First-principles data

GGA-PBEsol gives the (100) surface of HfSiSe (P4/nmm) (3.6 Å film) (remark: doubtful: it includes the strain energy of another functional's geometry) an E_surf of 1.5 J/m². PBE+D3(BJ) predicts that an atomically thin sheet of SbSe₄V (No. 10) (2 layers) has a mean nearest-neighbor separation of 2.517 Å, a distance between the outermost atomic planes of 8.817 Å and an average interlayer spacing of 5.690 Å.